Calculated properties

perovskite PbTiO3 with 1 Zr for Ti in 8 formula units, stress-free by DFT (PBEsol) (remark: not checked against measurements; functionals give different forms of the perovskite cell) -> ΔE vs. 0.875 PbTiO3 (perovskite) + 0.125 PbZrO3 (perovskite) 23.5 meV per formula unit